Computed values

LAK on r2SCAN geometries gives an In atom (bonded to 5 O; 2.57 Å from the defect) at interstitial H (charge +1; as a hydroxyl; nearest metals In at 2.6 Å, In at 2.7 Å, In at 2.8 Å, Ga at 2.8 Å and Zn at 2.9 Å) in InGaZnO$_{4}$ quenched into the amorphous state at 270 K ps⁻¹ (remark: such values missed their lab check, which had only other elements; a learned potential made the glass; includes a lasting rearrangement of the glass) a ¹¹⁵In nuclear quadrupole coupling constant (C_Q) of -161 MHz. rev-vdW-DF2 gives TaCl5 adsorbed on bare cubic TaN(100), distorted (coverage 0.65 per nm², intact) (remark: the thin slab distorts; the surface is metastable, as it has a lower form) a shortest Ta(ads)–Ta(surf) bond of 2.89 angstrom. r2SCAN+rVV10 predicts that layered hexagonal AlN co-doped with 12.5 cat% Be and 12.5 cat% Si, held flat (stress-free, one quasi-random Al36Be6Si6N48 cell) (remark: not checked against measurements) has a ΔE vs. wurtzite (B4) of 270.6 meV per formula unit. ωB97X-D3(BJ) gives the transition structure for formation of GeCl$_{3}$CH$_{2}$CH$_{3}$ and Zn(C$_{2}$H$_{5}$)Cl via gas-phase ligand exchange of GeCl$_{4}$ with Zn(C$_{2}$H$_{5}$)$_{2}$ (singlet path) a d(Ge–Cl) of the breaking bond of 2.18 angstrom, a Mayer bond order (MBO) of the Ge–Cl bond being broken of 0.90, a d(Zn–C) of the breaking bond of 2.05 angstrom, a Mayer bond order (MBO) of the Zn–C bond being broken of 0.66, an incipient Ge–C bond distance of 2.51 angstrom and a Mayer's bond order for the nascent germanium-carbon bond of 0.38. HSE06 (relaxed in HSE06) predicts that O interstitial in amorphous Ga-Zn-O (Ga:Zn = 1:5) (at a site where it rests at charge 0 as a peroxide ion, with O bonded to Zn at 1.97 Å, Zn at 2.26 Å, Zn at 2.31 Å, Zn at 2.35 Å, and O bonded to Zn at 2.01 Å, Zn at 2.16 Å) (remark: a learned potential made the glass; not checked against measurements, and a related check on crystals missed; one site in one model) has an effective electron–electron correlation energy U of -0.58 eV. RPBE on rescaled r2SCAN geometries gives a neutral $\mathrm{V_{Hf}}$ center in Hf [P6$_{3}$/mmc] (remark: not checked against measurements) an E$_{form}$ of 2.2 eV. Experimentally, Hf (α (hcp), P63/mmc) has a vacancy formation energy of 2.45 eV. ωB97M-V//PBE0-D3(BJ) gives the gas-phase reaction MnBr(CO)5 → MnBr(CO)4 + CO (remark: this method missed its lab check) a bond dissociation enthalpy at 298 K of 112.3 kJ/mol, a Gibbs free energy of reaction at 298 K and 1 bar of 63 kJ/mol, a Gibbs free energy of reaction at 500 K and 1 bar of 28 kJ/mol and a Gibbs free energy of reaction at 700 K and 1 bar of -6 kJ/mol. r2SCAN+rVV10 predicts that a surface Mo atom (bonded to 10 Mo, and to 2 Cl and Mo of the adsorbate; 0.1 Å above the adsorbate-free surface's top heavy atom) beside the adsorbed product of the step MoOCl4 → MoOCl3* + Cl* on bare Mo(110) (coverage 0.89 per nm²) (remark: the product may have lower forms) has a Mo-Mo bond length (min) of 2.65 angstrom, a longest Mo-Mo bond distance of 3.27 angstrom, a minimum substrate–adsorbate bond length d(Mo–Cl) of 2.65 angstrom, a maximum bond length r$_{max}$(Mo–Cl_ads) of 2.76 angstrom and a Mo–Mo(adsorbate) bond length of 2.86 angstrom. r2SCAN+rVV10 gives the reaction Si2Cl6(g) → SiCl3* + SiCl3* (dissociative adsorption) at two bonded surface atoms (bare Si and bare Si) on otherwise H-passivated Si(110) surface (1.25 nm² cell) a Δμ$_{⊥}$ per cell after the step vs. the surface before it (positive outward, any gas product removed) of -0.27 e Å. r2SCAN+rVV10 predicts that the reaction pyrrole → NC4H4* + H* (by N-H scission, opening one of the surface's Si-O bonds) on a-SiO$_{2}$ slab with 4.1 surface OH per nm² (1.45 nm² cell) (remark: one patch of a glass that a learned potential made; the slab has a lower form) has an atoms-in-molecules (AIM) charge of the reacting Si atom at the transition state of 3.32 e, an atoms-in-molecules (AIM) charge of the reacting O atom at the transition state of -1.57 e, an atoms-in-molecules (AIM) charge of the reacting N atom at the transition state of -1.48 e and an atoms-in-molecules (AIM) charge of the reacting H atom at the transition state of 0.60 e. RPBE ΔSCF on r2SCAN+rVV10 geometries gives a C atom (in C5H16NSi2; bonded to 3 H and Si; one of 5 alike) of reacted SiMe3(NHSiMe3) (split into C5H16NSi2 (on Ru) and CH3 (on Ru)) on bare Ru(0001) (coverage 0.99 per nm²) (remark: its lab check passed, but had no case like this; other products may be lower) a C 1s core-level binding energy relative to E$_{F}$ (calibrated against one experimental peak) of 284.00 eV. r2SCAN + Landauer transport predicts that the Mo-terminated A15 Mo3Si(001) / 7 O atoms per nm² / Mo2Si-terminated A15 Mo3Si(001) junction (listed from the bottom up, close-packed rows parallel) (remark: this method missed its lab check on sharp joins of pure metals; an idealized interface; may not be converged) has a resistance–area product (RA) of 1.51 fΩ m², a mean reflection coefficient for electrons of 55.0 % and a conductance per area from the Landauer formula of 0.3628 ×10¹⁵ S/m². transition-state theory on ωB97M-V//r2SCAN+rVV10 gives butyl(dimethylamino)dimethylsilane adsorbed on a-Al$_{2}$O$_{3}$ slab with 7.2 surface OH per nm² (2.22 nm² cell) (remark: not checked against measurements; one patch of a glass that a learned potential made; the slab has a lower form) an Arrhenius parameter E$_{a}$ of molecular desorption at 250 °C of 1.41 eV, a log10(k$_{des}$/s⁻¹) for molecular desorption at 150 °C of 4.2, a log10(k$_{des}$/s⁻¹) for molecular desorption at 250 °C of 7.4, a log10(k$_{des}$/s⁻¹) for molecular desorption at 350 °C of 9.6 and a log10(k$_{des}$/s⁻¹) for molecular desorption at 450 °C of 11.1. PBEsol on r2SCAN geometries gives F_O at the (11$\bar{2}$0) prismatic stacking fault in ZnO [P6$_{3}$mc] (with a shift of 1/2[1-101], charge +1) (remark: not checked against measurements) a ΔE$_{seg}$ (site adjacent to the fault plane, nearest position, negative = segregation favored) of -0.311 eV. transition-state theory on optB88-vdW//r2SCAN+rVV10 predicts that the reaction [I]* + HfCp(NMe2)3 → NMe2* + [I]Hf(C5H5)(NMe2)2 (HfCp(NMe2)3 = (cyclopentadienyl)tris(dimethylamido)hafnium) at a full inhibitor layer of iodoethane (bound by EtI → C2H5* + I*; 1.7 per nm²) on a-HfO$_{2}$ slab with 6.7 surface OH per nm² (1.19 nm² cell, gas at 10 Pa) (remark: not checked against measurements; from a constrained structure, not a true saddle; one patch of a glass that a learned potential made; other bonds change too; with estimated vibrations) has a log10 of the site-normalised net rate (s⁻¹) at 150 °C, parallel reactions not considered of -8.0, a log10 of the site-normalised net rate (s⁻¹) at 250 °C, parallel reactions not considered of -7.8 and a log10 of the site-normalised net rate (s⁻¹) at 350 °C, parallel reactions not considered of -7.7. r2SCAN gives Ir on Ru's site in amorphous Ru72B28 (mean over sites) (remark: not checked against measurements; a learned potential made the glass; sites were chosen for an easy hop of the host's atom) an impurity–vacancy binding energy with a neighboring V_Ru (positive values mean attraction) of 0.07 eV and a migration barrier into a neighboring Ru vacancy of 0.77 eV. PBEsol predicts that diffusion of the interstitial H along the coincidence interface of Al3Sc(111) with Ti-terminated TiN(111) (matched at 1:4 surface cells, rotated by 0°, TiN strained by -3.4% and -3.4%) (remark: the same calculation in r2SCAN missed its lab check; an idealized interface) has a segregation energy of the defect from the Al$_{3}$Sc lattice interior (negative = trapped at the boundary) of -1.31 eV. HISS predicts that O at an interstitial site in amorphous In-Ga-Zn oxide (In:Ga:Zn = 1:4:1 at. ratio) (at a site where it rests at charge 0 as a peroxide ion, with O bonded to Ga at 1.92 Å, Ga at 1.95 Å, and O bonded to Zn at 2.07 Å, In at 2.25 Å) (remark: a learned potential made the glass; not checked against measurements, and a related check on crystals missed; a single hole may be bound too weakly; one site in one model) has a (−/0) charge transition level below the CBM of 1.70 eV, a (2−/−) charge transition level below the CBM of 1.94 eV, a (−/0) charge transition level above the VBM of 2.48 eV and a (2−/−) charge transition level above the VBM of 2.25 eV. rev-vdW-DF2 gives SiF$_{2}$N(CH$_{3}$)$_{2}$ on Si-terminated tetragonal MoSi$_{2}$(112) (remark: this method missed its lab check) a formation energy with gas-phase CH$_{4}$, NH$_{3}$, SiH$_{4}$, HF and H$_{2}$ molecules as reference of -2.75 eV. r2SCAN + transition-state theory with r2SCAN vibrations predicts that aluminum–titanium divacancy in Al$_{2}$Ti [Cmmm] (with the a axis shorter than b) (remark: this method missed its lab check on diffusion in compounds; a lower path may exist; uses lower magnetic states in which it wasn't relaxed) has a log10 of the defect diffusion coefficient along the c axis in cm²/s at 300 °C of -17.6. LAK + Boltzmann transport predicts that Si-terminated C40 TaSi2(10-11) with a flat, clean surface (cut with its top layer 0.67 Å above the next (Si) layer, primitive surface cell) (remark: the same calculation in r2SCAN missed its lab check on pure metals; a lower electronic state was found but not used) has a drift-momentum loss fraction 1 − p on electron scattering (specular = 0) of 0.529, a direction-averaged (ρ − ρ$_{bulk}$)·d per surface of a thick film of 21.00 μΩ cm nm, a surface-scattering contribution to the resistivity–thickness product per surface, thick-film limit, current along [1$\bar{2}$10] of 13.84 μΩ cm nm, a surface-scattering contribution to the resistivity–thickness product per surface, thick-film limit, current along [10$\bar{1}$$\bar{2}$] of 28.09 μΩ cm nm, an unrelaxed 1 − p, with p the Fuchs specularity parameter (0 for specular reflection) of 0.550 and a dρ/d(1/t) per surface in the thick-film limit for specularity parameter p = 0 of 39.73 μΩ cm nm. r2SCAN-D4//ωB97X-D3(BJ) predicts that the electron-attachment-induced fragmentation of vapor-phase SF$_{3}$Cl into SF$_{2}$Cl⁻ and neutral F (remark: not checked against measurements) has a thermodynamic threshold energy at 0 K of 0.46 eV. optB88-vdW//rev-vdW-DF2 gives the reaction OOH* → OH* + O* on Ir(111) (remark: not checked against measurements) a reaction energy for separately adsorbed reactants and products of -2.56 eV. PBEsol predicts that anatase TiO2 with 2 Y for Ti and 2 interstitial Li in 8 formula units (lowest arrangement found, stress-free, space group P-1, the ideal anatase cell's axes a ≤ b) (remark: not checked against measurements; the anatase cell is partly reconstructed) has a cell parameter a of 3.683 angstrom, a b-axis lattice constant of 3.823 angstrom, a c lattice parameter of 10.804 angstrom, a cell volume per formula unit of 37.63 Å³ and a largest deviation of α, β or γ from 90° of 8.2 degrees. RPBE on rescaled r2SCAN geometries gives a self-supporting film (orientation (100), thickness 1.14 nm) of Rh [Fm$\bar{3}$m] (6 atomic layers, with 6.9 F atoms/nm² adsorbed in an ordered layer on the top face, 300 K, current along [001]) (remark: not checked against measurements) a ballistic conductance per unit width of 20.6 G₀/nm, a Sharvin conductance per unit area of 1.38 ×10¹⁵ S/m², a (G$_{bal}$/A)/(G$_{bal}$/A)_bulk of 0.593, a bulk-normalized conductivity (CRTA, same τ as bulk) of 0.374 and a ballistic conductance relative to the clean film along the same crystal direction of 0.750. DD-PBE0 on HSE06 geometries gives the $\mathrm{As_{N}}$–$\mathrm{V_{N}}$ pair in wurtzite GaN [P6$_{3}$mc] (charge 0, spin 1/2, about Cs symmetry, nucleus: Ga with 3 N at 1.94 to 1.99 Å, with the most spin, mean of 2 alike) (remark: the isotropic part lacks core polarization) an isotropic hyperfine parameter a(⁶⁹Ga) of 748 MHz and a ⁶⁹Ga anisotropic hyperfine parameter b (A∥ = a + 2b) of 36.4 MHz. PW6B95-D3(BJ)//ωB97X-D3(BJ) gives the reactant complex of the gas-phase protolysis Ru(C2H5)Cp(CO)2 + HCOOH → Ru(C2H5)(HCOO)(CO)2 + CpH (singlet) (remark: not checked against measurements) a relative enthalpy ΔH at 298 K (isolated reactants taken as zero) of -21.6 kJ/mol. r2SCAN-D4//ωB97X-D3(BJ) gives the gas-phase ion-pair formation e⁻ + SH(NEtMe) → S(NEtMe)⁺ + H⁻ + e⁻ (remark: not checked against measurements) a thermodynamic threshold energy at 0 K of 9.72 eV. scalar-relativistic LDA predicts that an isolated pair of neutral Al and Au atoms (lowest electronic state found, relative to the separate atoms) (remark: not checked against measurements) has a V(r = 2 Å) of -3.503 eV. TASK on r2SCAN geometries gives rhombohedral InGaZnO$_{4}$ (R3m) with Sn substituting for 11.1% of the In (1.4×10²¹ dopants per cm³) (crystal with Ga and Zn in separate layers, periodic array of neutral dopants, at the undoped r2SCAN lattice, no spin-orbit coupling) (remark: the same calculation in HSE06 missed its lab check) a Drude effective mass in the c direction of the dopant-free host with the same number of electrons in rigid bands of 0.557 m_0 and an optical mass tensor component normal to c for undoped host bands rigidly filled to the same electron density of 0.444 m_0. ωB97M-V/SMD//B3LYP-D4 gives the intermediate in the aqueous cleavage of the Al-O bond of Al(OH)2(H2O)-OAl(OH)2(H2O) (a cluster model of Al2O3) by acetic acid (3 further explicit waters, etchant at 1 mol/L, a path on which the metal first binds the new group; at this point: with the bond whole and a new group other than water on the metal) a Wiberg bond order (WBO) of the aluminum–oxygen bond to the leaving group of 0.44, a central Al atomic charge (IAO) of 1.51 e and an IAO partial charge of the leaving oxygen atom of -0.91 e. PBEsol predicts that BaPd$_{2}$Sb$_{2}$ [P4/nmm] (r2SCAN structure) has an areal ballistic conductance for transport normal to the (001) plane of 0.171 ×10¹⁵ S/m², an areal ballistic conductance for transport normal to the (100) plane of 0.515 ×10¹⁵ S/m², an areal ballistic conductance for transport normal to the (110) plane of 0.517 ×10¹⁵ S/m², an areal ballistic conductance for transport normal to the (101) plane of 0.481 ×10¹⁵ S/m² and an areal ballistic conductance for transport normal to the (111) plane of 0.497 ×10¹⁵ S/m².